Simulation summary

Formula	Symmetry	Case	Method	Remark	Result
amorphous In₂O₃ (a-In₂O₃)	-	O atom (bonded to 4 In; 3.61 Å from the defect) at interstitial H (charge -1; as a hydroxyl; nearest metals In at 2.6 Å, In at 2.7 Å, In at 2.8 Å, In at 3.5 Å and In at 3.6 Å)	DFT-r2SCAN	such values missed their lab check; a learned potential made the glass; the structure isn't a minimum in HSE06; it may ionize in a larger cell; metals trap two of the electrons, and in HSE06 such forms are almost never as stable as charge +1; includes a lasting rearrangement of the glass; the sign means little, as η is near 1	quadrupole coupling C_Q of ¹⁷O -2.47 MHz; field-gradient asymmetry η 0.94
the aqueous cleavage of the Si-O bond of Si(CH3)2F-OSiH3 (a cluster model of a low-k organosilicate) by water	-	3 further explicit waters, in pure water, associative path	DLPNO-CCSD(T)/CBS//B3LYP-D4 plus ωB97M-V/SMD solvation	this method missed its lab check	Gibbs energy of the first intermediate relative to the separated reactants (adduct, 25 °C) 100.3 kJ/mol; Gibbs energy of the second intermediate relative to the separated reactants (adduct, 25 °C) 105.1 kJ/mol
gas-phase protolysis Cu(acac)2 + (CH3)3CNH2 → Cu((CH3)3CNH)(acac) + Hacac	-	Hacac: acetylacetone (enol), acac: acetylacetonate	PBE0-D3(BJ)//ωB97X-D3(BJ)	the same calculation in ωB97M-V missed its lab check on transition metals' reaction enthalpies	reaction enthalpy at 298 K 86.8 kJ/mol
wurtzite aluminum nitride	P6₃mc, No. 186	point defect Zr_Al, charge state -1, 2 unpaired electrons, free-carrier scattering neglected, defect concentration 1 × 10²⁰ cm⁻³	r2SCAN + T-matrix and Boltzmann transport	this method missed its lab check on dopants that give free carriers; the defect's scattering is probably a little low; leaves out scattering by the defect's spin or reorientation	mean phonon-defect scattering rate from the force-constant change alone (2 THz) 1.4 ns⁻¹; mean phonon-defect scattering rate from the force-constant change alone (3 THz) 10 ns⁻¹; mean phonon-defect scattering rate from the force-constant change alone (4 THz) 56 ns⁻¹; mean phonon-defect scattering rate from the force-constant change alone (6 THz) 210 ns⁻¹; mean phonon-defect scattering rate from the force-constant change alone (8 THz) 130 ns⁻¹; mean phonon-defect scattering rate from the force-constant change alone (12 THz) 110 ns⁻¹
amorphous In-Ga mixed oxide with a molar In-to-Ga ratio of 1:5	-	Ga atom (bonded to 4 O; 1.38 Å from the defect) at an O vacancy (charge +2; the missing O was bonded to 3 Ga; nearest metals Ga at 1.4 Å, Ga at 2.2 Å, Ga at 2.4 Å, Ga at 3.4 Å and Ga at 3.5 Å)	DFT-r2SCAN	not checked against measurements; a learned potential made the glass; the structure isn't a minimum in HSE06; includes a lasting rearrangement of the glass; without the cell's charged background, about 0.2 eV higher per unit of positive charge; with the core hole its sign may differ	initial-state Ga 1s binding-energy shift (relative to its element's mean in the defect-free film) 0.26 eV; initial-state Ga 1s binding-energy shift (relative to the same atom without the defect) 0.09 eV
silicon-I	-	nearest-neighbor Se_Si–Fᵢ pair, charge 0, spin 1/2, about Cs symmetry, nucleus: Si with 4 Si at 2.36 Å, 4.46 Å from the atom with the most spin, mean of 6 alike	r2SCAN on HSE06 geometries	probably depends on the cell's size; sensitive to the k-mesh	net spin on the atom (in its Voronoi cell) 0.002 electrons
bare Ta(110) surface	-	ordered monolayer of C6H6O (R-OH → RO* + ½ H2, R = phenyl), molecular coverage 3.72 nm⁻², 2 per periodic cell	optB88-vdW on rev-vdW-DF2 geometries	not checked against measurements; a ring has leant over, and binds through its carbons	reaction energy per molecule (from the uncoated surface and the gas, negative if favourable) -2.81 eV
bare hexagonal La2O3(0001)	-	ordered monolayer of the amine C10H6F17N (R-NH2 → RNH2*, R = 1H,1H,2H,2H-perfluorodecyl), 2.99 molecules per nm², 2 per cell	rev-vdW-DF2	not checked against measurements	reaction energy per molecule (from the uncoated surface and the gas, negative if favourable) -1.40 eV; reaction energy per area (from the uncoated surface and the gas, negative if favourable) -4.2 eV/nm²
rutile tin dioxide	-	nearest-neighbor Al_Sn–Nb_Sn pair, minimum-energy configuration at every charge state	DFT-HSE06	the supercell may bias an open shell's anisotropy; not checked against measurements	slope of the formation energy with tensile biaxial strain in the (001) plane (charge +1, Fermi level at the valence band top) 91 meV/%; slope of the formation energy with tensile strain under uniaxial stress along [100] (charge +1, Fermi level at the valence band top) 19 meV/%
gas-phase ion-pair formation e⁻ + TiPh(OMe)3 → TiPh(OMe)2⁺ (rearranged) + OCH3⁻ + e⁻	-	-	ωB97M-V//ωB97X-D3(BJ)	not checked against measurements	thermochemical threshold energy at 0 K 9.12 eV
MoSi₂ (molybdenum disilicide)	I4/mmm, No. 139	bound F–vacancy pair, with the vacancy on the Si site,, F coordinated by 1 Mo and 4 Si	DFT-r2SCAN	-	vibrational energy ħω of F in the fixed host (lowest of three modes) 22 meV; vibrational energy ħω of F in the fixed host (middle of three modes) 22 meV; vibrational energy ħω of F in the fixed host (highest of three modes) 47 meV
monoclinic hafnia	-	point defect Ag_Hf, charge 0, spin 1/2, about C1 symmetry, nucleus: O with 3 Hf at 2.07 to 2.15 Å, 2.68 Å from the atom with the most spin	PBEsol on HSE06 geometries	-	isotropic ¹⁷O hyperfine coupling a -2.47 MHz; axial ¹⁷O hyperfine coupling b (A∥ = a + 2b) -5.87 MHz; quadrupole coupling eQVzz/h of ¹⁷O 0.98 MHz; net spin on the atom (in its Voronoi cell) 0.036 electrons